Task: estimate the DFT (r2SCAN) result for an O vacancy with added H near the interface of GeO2 on Ge(001) (0.4 Å into the amorphous GeO2 from interface 1) (remark: one site in one model; the passivant doesn't stay bonded at the defect; the same calculation in HSE06 missed its lab check).
Answer: (+1/-1) charge transition level above the Ge VBM 0.09 eV

Q: What does TASK give for near-interface H interstitial in HfO2/Ge(001) (d = 5.3 Å into Ge, interface 2, lower Ge (001)/HfO2, q = +1: bonded to 2 Ge, q = -1: bonded to 1 Ge) (remark: one site in one model; one charge is only metastable; its depth differs with its charge; the same calculation in HSE06 missed its lab check)?
A: The (+1/0) charge transition level above the Ge VBM is 0.79 eV.